compound, case, method, remark, thermochemical reaction threshold ΔE(0 K) [eV]
gas-phase dissociative electron attachment e⁻ + Rh(thd)(CO)2 → Rh(thd)(CO)⁻ + CO, "thd: 2,2,6,6-tetramethyl-3,5-heptanedionato", PBE0-D3(BJ)//ωB97X-D3(BJ), not checked against measurements, 0.74